Simulation summary

PBEsol+DMFT at 600 K with a fixed double counting predicts that Co3Si (P63/mmc, #194) (double counting: fixed, bands: pbesol, kelvin: 600) has a magnetic ions' share of the states at the poorer edge of the gap by DMFT, taken as 0 if there is no gap or a wide band sets it of 0.00 %.

r2SCAN meta-GGA predicts that Pd2Ti4La (P4/nmm, #129) (remark: the magnetic order is undecided) has a net moment of 0.00 μB per atom.